Calculated properties

With DFT (PBE), we obtain for BeUN2 in #122 a net magnetic moment of 0.50 μB per atom.
Calculations on Pr2GeCl2 in #164 with DFT (PBE) (remark: 4f moments left out) yield a net magnetic moment of 0.00 μB per atom.
Calculations on Li6CoAl3 in P4mm with DFT (PBE) yield a net magnetic moment of 0.05 μB per atom.
With r2SCAN+rVV10, we obtain for CdMnBr4 in #166 (remark: the magnetic order is undecided) a net magnetic moment of 0.00 μB per atom.
With HSE06 hybrid DFT, we obtain for corundum-type Mg4Ta2O9 a net magnetic moment of 0.00 μB per atom.
With r2SCAN+rVV10, we obtain for Tl3La2Br15 in R32 a net magnetic moment of 0.00 μB per atom.
With r2SCAN+rVV10, we obtain for Li2BeS2 in #72 a net magnetic moment of 0.00 μB per atom.
Calculations on Li7Mn7Ni6Ge7 in R3 with r2SCAN meta-GGA yield a net magnetic moment of 1.04 μB per atom.
With r2SCAN meta-GGA, we obtain for RbInO2 in #166 a net magnetic moment of 0.00 μB per atom.
Calculations on Li8MgGe in #115 with DFT (PBE) yield a net magnetic moment of 0.00 μB per atom.
With r2SCAN+U, we obtain for GaV2O4 in #141 a net magnetic moment of 0.00 μB per atom.
Calculations on K2AgPdBr6 in #14 with r2SCAN+rVV10 (remark: the magnetic order is undecided) yield a net magnetic moment of 0.07 μB per atom.
With r2SCAN meta-GGA, we obtain for LuMn2Rh4Sn in #123 a net magnetic moment of 1.19 μB per atom.
Calculations on Rb2MgBr4 in I4/mmm with r2SCAN+rVV10 yield a net magnetic moment of 0.00 μB per atom.
Calculations on LiScS2 in #141 with r2SCAN meta-GGA yield a net magnetic moment of 0.00 μB per atom.
Calculations on anti-K2NiF4-type K4OBr2 with r2SCAN+rVV10 yield a net magnetic moment of 0.00 μB per atom.
With r2SCAN+rVV10, we obtain for Al2HfS4 in #156 a net magnetic moment of 0.00 μB per atom.
Calculations on Zr2TiN in Cmcm with r2SCAN meta-GGA yield a net magnetic moment of 0.00 μB per atom.
With DFT (PBE), we obtain for CsLaO2 in P63/mmc a net magnetic moment of 0.00 μB per atom.
Calculations on BaCrIr5P2 in P4/mmm with r2SCAN meta-GGA yield a net magnetic moment of 0.00 μB per atom.
With r2SCAN meta-GGA, we obtain for CdPt(CN)4 in #71 a net magnetic moment of 0.00 μB per atom.
Calculations on SrLaTiMoO6 in #82 with r2SCAN meta-GGA yield a net magnetic moment of 0.00 μB per atom.
Calculations on Li3GaB2O6 in #122 with r2SCAN meta-GGA yield a net magnetic moment of 0.00 μB per atom.
Calculations on MnSe in #101 with DFT (PBE) yield a net magnetic moment of 0.00 μB per atom.
With r2SCAN meta-GGA, we obtain for TiO(OH) in #160 a net magnetic moment of 0.25 μB per atom.
Calculations on Mg(OH)2·H2O in #5 with r2SCAN+rVV10 yield a net magnetic moment of 0.00 μB per atom.
With r2SCAN meta-GGA, we obtain for FeO in #225 (remark: the magnetic order is undecided) a net magnetic moment of 2.00 μB per atom.
Calculations on BaZrSe3 in #70 with r2SCAN+rVV10 yield a net magnetic moment of 0.00 μB per atom.
With DFT (PBE), we obtain for Nb7Ga in Im-3m a net magnetic moment of 0.00 μB per atom.
Calculations on NaCaYH6 in P-6 with r2SCANh yield a net magnetic moment of 0.00 μB per atom.
Calculations on Ca2Au2Pb in P4/mbm with DFT (PBE) yield a net magnetic moment of 0.00 μB per atom.
With vdW-DF3-opt2, we obtain for Bi2ScGaO6 in #8 a net magnetic moment of 0.00 μB per atom.